Computed values

HSEsol predicts that B(i)^{×} in GaMg2 (space group R32) (24 atoms per supercell) has a density of states within about 0.4 eV of the Fermi level of 0.324 states/eV per atom.
HSE predicts that Sb substituting for Ge in Hf4GeC2Bi (space group P-6m2) (1 in 4) has a density of states within about 0.4 eV of the Fermi level of 0.352 states/eV per atom.
HSE gives Pb(Al) (site 2 of 3) in Al3MoTi4 (space group P4/mmm) (1 out of 12) a density of states within about 0.4 eV of the Fermi level of 0.569 states/eV per atom.
GGA-PBEsol gives Nb5Ni4P4 (space group P-1) a density of states within about 0.4 eV of the Fermi level of 0.495 states/eV per atom.
GGA-PBEsol gives SrPdAg (space group Imma) a density of states within about 0.4 eV of the Fermi level of 0.325 states/eV per atom, a shear modulus (Hill average) of 30.98 GPa, a Young's modulus (Hill average) of 81.82 GPa, a Poisson's ratio (Hill average) of 0.321, a longitudinal speed of sound in a polycrystal of 3.839 km/s and a transverse speed of sound in a polycrystal of 1.972 km/s.
mBEEF gives Al3CuCo2 (space group P4/mmm) (remark: doubtful: the average over energy may be far from the value at the Fermi level itself, and can even change the other way) a density of states within about 0.4 eV of the Fermi level of 0.367 states/eV per atom.
HSE03 gives Br(Te) (site 2 of 5) in ordered PtS0.75Te1.25 (space group P3m1) (1 out of 20) a density of states within about 0.4 eV of the Fermi level of 0.271 states/eV per atom.
GGA-PBEsol gives Pt3IrLa2Si4 (space group P-4m2) a density of states within about 0.4 eV of the Fermi level of 0.485 states/eV per atom.